First-principles data

We ran r2SCAN+rVV10 on Fm-3m GeTe(100) on Fm-3m CrN(100) and found that its work of separation is 1.03 J/m², its shortest distance across is 2.80 Å and its interface dipole is 0.02 eV.

We ran r2SCAN+rVV10 on Fddd TiSi2(001) on Fm-3m CaO(100) (remark: this method failed a lab check: work of separation) and found that its work of separation is 0.91 J/m².